Calculated properties

According to r2SCAN+rVV10, a free-standing (110) film of 6 cation layers cut from monoclinic (P21/c) ZrO2 (bare) (remark: not checked against measurements) has an average bond length of 2-fold coordinated surface O of 1.99 angstrom, an average Bader charge on surface O atoms bonded to 2 cations of -1.25 e, an average bond length of 3-fold coordinated surface O of 2.12 angstrom and an average Bader charge on surface O atoms bonded to 3 cations of -1.32 e. At the r2SCAN+rVV10 level, an isolated slab with 5 metal-atom layers built from bulk non-polar Pbcn HfO2 in the (111) orientation (indexed on a 4.9 × 5.7 × 5.2 Å cell, with 4 H2O taken up on each face per 48 Å² cell) (remark: not checked against measurements; some molecules are loosely bound and turn easily; sensitive to the arrangement of H) shows an average M–O_2c bond length at the higher-vacuum-level surface of 1.97 angstrom, a Bader charge averaged over O atoms bound to 2 cations on the face of higher vacuum level of -1.26 e, an average M–O_3c bond length at the higher-vacuum-level surface of 2.10 angstrom, a Bader charge averaged over O atoms bound to 3 cations on the face of higher vacuum level of -1.34 e, an average cation–OH bond length for OH coordinated to 1 cation on the higher-vacuum-level face of 2.07 angstrom and an average Bader charge of OH bonded to 1 cation on the surface with the higher vacuum level of -0.68 e. According to r2SCAN+rVV10, an unsupported (201) nanosheet comprising 7 cationic layers of antipolar Pbca-Hf0.5Zr0.5O2 (indexed on a 10.0 × 5.2 × 5.1 Å cell, Hf and Zr in alternate planes, bare) (remark: not checked against measurements) has an avg. O bond length (O CN = 2, lower-E_vac side) of 2.05 angstrom, a mean Bader partial charge of O with cation coordination number 2 at the lower-vacuum-level termination of -1.33 e, an avg. O bond length (O CN = 3, lower-E_vac side) of 2.13 angstrom and a mean Bader partial charge of O with cation coordination number 3 at the lower-vacuum-level termination of -1.31 e.